Crystal; Space group; Theory; Remark; Result
cubic Co₂HfAl; Fm3̄m; r2SCAN, for the best-conducting or the mean polarisation; above a zero of ε1 at 1.19 eV that is too damped to count; lowest plasmon energy (best-conducting or mean polarization) 16.86 eV
trigonal Ag₂InAlO₄; P3̄m1; perturbation theory (r2SCAN); -; ε∞ used in AMSET 5.2